Computed values

PBE gives TaZrN2 in P-6 a density of 10.20 g/cm^3, an average nearest-neighbour interatomic distance of 2.173 Å, a unit cell dimension a of 5.325 Å, a lattice parameter c of 5.972 Å and a mean distance between the Zr site and its first-shell neighbors of 2.202 Å.

PBEsol gives BeReN2 in P63/mmc a density of 11.35 g/cm^3, an average nearest-neighbour interatomic distance of 1.976 Å, a unit cell dimension a of 2.730 Å, a lattice parameter c of 10.12 Å and an average Re-site bond length (6 nearest neighbors) of 2.121 Å.

As measured, LaAs (Fm-3m) has a = 6.14 Å (rock salt). PBEsol predicts that B1 LaAs has a density of 6.216 g/cm^3, an average nearest-neighbour interatomic distance of 3.057 Å, a unit cell dimension a of 6.114 Å and an average La-site bond length (6 nearest neighbors) of 3.057 Å.

PBE gives HfVW intermetallic in Imma a density of 13.22 g/cm^3, an average nearest-neighbour interatomic distance of 2.784 Å, a unit cell dimension a of 5.274 Å, a b lattice parameter of 5.299 Å, a lattice parameter c of 7.430 Å and an average Hf-site bond length (16 nearest neighbors) of 3.128 Å.

PBE gives Sn2Ge2TeO in P4mm a density of 6.317 g/cm^3, an average nearest-neighbour interatomic distance of 2.743 Å, a unit cell dimension a of 3.624 Å, a lattice parameter c of 10.53 Å and a mean distance between the Sn site and its first-shell neighbors of 2.932 Å.

PBEsol predicts that Sb4Te2Se in R-3m has a density of 6.557 g/cm^3, an average nearest-neighbour interatomic distance of 2.969 Å, a unit cell dimension a of 4.242 Å, a lattice parameter c of 40.04 Å and a mean distance between the Sb site and its first-shell neighbors of 2.966 Å.

LDA predicts that CoPtGeSi in Pmn21 has a density of 10.82 g/cm^3, an average nearest-neighbour interatomic distance of 2.331 Å, a unit cell dimension a of 3.471 Å, a b lattice parameter of 5.278 Å, a lattice parameter c of 5.944 Å and an average Pt-site bond length (10 nearest neighbors) of 2.594 Å.

PBE predicts that Ca2PbSnO6 (calcium lead tin oxide) in P4/mmm has a density of 5.797 g/cm^3, an average nearest-neighbour interatomic distance of 2.217 Å, a unit cell dimension a of 4.155 Å, a lattice parameter c of 8.331 Å and an average Ca-site bond length (12 nearest neighbors) of 2.941 Å.

PBEsol gives ZrTiS4 in P21/m a density of 4.045 g/cm^3, an average nearest-neighbour interatomic distance of 2.466 Å, a unit cell dimension a of 6.404 Å, a b lattice parameter of 3.655 Å, a lattice parameter c of 9.869 Å and a ∠(a, c) of the conventional cell of 108.2 °.

PBEsol predicts that BaCaTi2O6 (barium calcium titanium oxide) in P4/mmm has a density of 5.133 g/cm^3, an average nearest-neighbour interatomic distance of 2.097 Å, a unit cell dimension a of 3.911 Å, a lattice parameter c of 7.806 Å and an average Ca-site bond length (12 nearest neighbors) of 2.717 Å.

PBEsol predicts that Al3AsSb2 in Imm2 has a density of 4.086 g/cm^3, an average nearest-neighbour interatomic distance of 2.536 Å, a unit cell dimension a of 4.250 Å, a b lattice parameter of 12.74 Å, a lattice parameter c of 5.995 Å and an average Al-site bond length (4 nearest neighbors) of 2.602 Å.

PBEsol gives Co3Hf3Ge2Si in P-6 a density of 11.24 g/cm^3, an average nearest-neighbour interatomic distance of 2.495 Å, a unit cell dimension a of 6.274 Å, a lattice parameter c of 3.838 Å and an average Hf-site bond length (15 nearest neighbors) of 2.937 Å.

PBE+D3(BJ) predicts that SrZrO2Br2 in P4mm has a density of 5.078 g/cm^3, an average nearest-neighbour interatomic distance of 2.493 Å, a unit cell dimension a of 3.768 Å, a lattice parameter c of 8.536 Å and an average Sr-site bond length (4 nearest neighbors) of 2.488 Å.

PBE gives CrWCN in R3m a density of 11.03 g/cm^3, an average nearest-neighbour interatomic distance of 2.036 Å, a unit cell dimension a of 3.044 Å, a lattice parameter c of 14.74 Å and an average W-site bond length (6 nearest neighbors) of 2.164 Å.

PBEsol predicts that AuCu3-type In3Sc (+1% biaxial strain in the (001) plane) has a density of 7.240 g/cm^3, an average nearest-neighbour interatomic distance of 3.152 Å, a shortest In–X distance (X in the first shell) of 3.152 Å, a first-shell In bond distance (max.) of 3.178 Å and an out-of-plane strain normal to (001) of -0.664 %.

LDA gives PtAu in P-6m2 a density of 20.78 g/cm^3, an average nearest-neighbour interatomic distance of 2.758 Å, a unit cell dimension a of 2.758 Å, a lattice parameter c of 4.757 Å and a smallest separation between any gold atom and another atom of 2.758 Å.

r2SCAN predicts that Si5Ge7 in C2 has a density of 4.553 g/cm^3, an average nearest-neighbour interatomic distance of 2.411 Å, a unit cell dimension a of 8.261 Å, a b lattice parameter of 8.231 Å, a lattice parameter c of 6.961 Å and a ∠(a, c) of the conventional cell of 90.16 °.

PBEsol predicts that Co2BeGa intermetallic in Fm-3m has a density of 8.102 g/cm^3, an average nearest-neighbour interatomic distance of 2.356 Å, a unit cell dimension a of 5.442 Å and an average Be-site bond length (8 nearest neighbors) of 2.356 Å.

LDA gives HfZr3S8 (hafnium zirconium sulfide) in P-4m2 a density of 5.024 g/cm^3, an average nearest-neighbour interatomic distance of 2.516 Å, a unit cell dimension a of 4.329 Å, a lattice parameter c of 12.50 Å and a mean distance between the S site and its first-shell neighbors of 2.914 Å.

PBEsol predicts that TaSnSi8C10 in R3m has a density of 4.765 g/cm^3, an average nearest-neighbour interatomic distance of 1.907 Å, a unit cell dimension a of 3.151 Å, a lattice parameter c of 78.35 Å and an average Ta-site bond length (4 nearest neighbors) of 2.057 Å.

rVV10 gives Ge2Y2Te5 in P-3m1 a density of 5.508 g/cm^3, an average nearest-neighbour interatomic distance of 3.032 Å, a unit cell dimension a of 4.365 Å, a lattice parameter c of 17.56 Å and an average Y-site bond length (3 nearest neighbors) of 2.995 Å.

PBE gives AgHg2InSe4 in Cm a density of 6.527 g/cm^3, an average nearest-neighbour interatomic distance of 2.648 Å, a unit cell dimension a of 14.54 Å, a b lattice parameter of 4.376 Å, a lattice parameter c of 7.621 Å and a ∠(a, c) of the conventional cell of 99.49 °.

PBEsol gives CaMn2P2 in P-3m1 a density of 4.363 g/cm^3, an average nearest-neighbour interatomic distance of 2.357 Å, a unit cell dimension a of 3.730 Å, a lattice parameter c of 6.694 Å and an average Ca-site bond length (6 nearest neighbors) of 2.870 Å.

PBE gives Ge2SSe in R-3m a density of 5.002 g/cm^3, an average nearest-neighbour interatomic distance of 2.752 Å, a unit cell dimension a of 3.919 Å, a lattice parameter c of 19.19 Å and an average Ge-site bond length (6 nearest neighbors) of 2.771 Å.

PBEsol gives CdZnSiGeO6 in R3 a density of 5.769 g/cm^3, an average nearest-neighbour interatomic distance of 1.861 Å, a unit cell dimension a of 4.967 Å, a lattice parameter c of 15.13 Å and an average Si-site bond length (6 nearest neighbors) of 1.814 Å.

PBEsol predicts that MgZrTa2O8 in P2 has a density of 7.244 g/cm^3, an average nearest-neighbour interatomic distance of 1.953 Å, a unit cell dimension a of 4.798 Å, a b lattice parameter of 5.689 Å, a lattice parameter c of 5.086 Å and a ∠(a, c) of the conventional cell of 91.67 °.

In experiments on Cu2CdSiTe4 (I-42m), the density is 5.8811 g/cm³ (tetragonal, calculated from X-ray cell) and a = 6.12, c = 11.79 Å (tetragonal). r2SCAN gives stannite Cu2CdSiTe4 in I-42m a density of 5.765 g/cm^3, an average nearest-neighbour interatomic distance of 2.596 Å, a unit cell dimension a of 6.148 Å, a lattice parameter c of 11.86 Å and an average Cd-site bond length (4 nearest neighbors) of 2.843 Å.

PBE+D3(BJ) predicts that NbW3S2Se6 in Pm has a density of 8.427 g/cm^3, an average nearest-neighbour interatomic distance of 2.499 Å, a unit cell dimension a of 5.682 Å, a b lattice parameter of 3.280 Å, a lattice parameter c of 12.50 Å and a ∠(a, c) of the conventional cell of 90.01 °.

PBE gives GaBAsSb in P3m1 a density of 5.667 g/cm^3, an average nearest-neighbour interatomic distance of 2.294 Å, a unit cell dimension a of 3.353 Å, a lattice parameter c of 8.341 Å and an average B-site bond length (4 nearest neighbors) of 2.122 Å.

In experiments on BaZrO3 (Pm-3m), the density is 6.26 g/cm³ (pycnometry) and a = 4.19 Å. PBEsol gives cubic BaZrO3 in Pm-3m a density of 6.285 g/cm^3, an average nearest-neighbour interatomic distance of 2.263 Å, a unit cell dimension a of 4.181 Å and an average Ba-site bond length (5 nearest neighbors) of 2.956 Å.

Experiment gives unstrained Li2O (Fm-3m) a density of 2 g/cm³ (293 K). PBE gives antifluorite Li2O (+3.6% biaxial strain in the (001) plane) a density of 1.878 g/cm^3, an average nearest-neighbour interatomic distance of 2.048 Å, a shortest Li–X distance (X in the first shell) of 2.048 Å, a first-shell Li bond distance (max.) of 2.048 Å and an out-of-plane strain normal to (001) of -0.592 %.

As measured, MnLiPO4 (lithiophilite, Pnma) has a density of 3.34 g/cm³. PBEsol predicts that MnLiPO4 in P-42c has a density of 2.982 g/cm^3, an average nearest-neighbour interatomic distance of 1.686 Å, a unit cell dimension a of 4.834 Å and a lattice parameter c of 7.474 Å.